First-principles data

Task: estimate the DFT-PBEsol result for the band of the scissor of SiH2 bonded to two Si (mixed with the scissor of SiH2 bonded to Si; one mode per cell) at the reacting site after the step Si2H6(g) → Si2H5* + H* (at the two atoms of one dimer (bare Si and bare Si)) on bare Si(001)-2×1 (simulation cell of 2.4 nm²) (remark: the product may have lower forms).
Answer: harmonic frequency 861 1/cm

Task: estimate the DFT-PBEsol result for the band of the bend of CH bonded to two C and Hf (mixed with the C-C stretch of CH bonded to two C and Hf; the highest in wavenumber of 5 such; 2 modes per cell) at the reacting site before the step O-Hf(C5H5)(NMe2)2* → O-HfH(C5H5)(NMe2)* + MeN=CH2 (earlier: HfCp(NMe2)3 binds at O-H and loses NMe2 as HNMe2) on α-cristobalite SiO2(101) with 4.9 single silanols per nm² (1.6 nm² cell) (remark: such values missed their lab check in r2SCAN+rVV10).
Answer: mean harmonic wavenumber weighted by IR intensity 1428 1/cm